Within PBE+D3, PbLi2GeS4 (I-4) (-3% biaxial strain parallel to (001)) is found to have an electron effective mass m* of 0.86 m_0.
SnHfSr2O6 (C2/m) was studied in PBE, where its electron effective mass m* equals 0.39 m_0.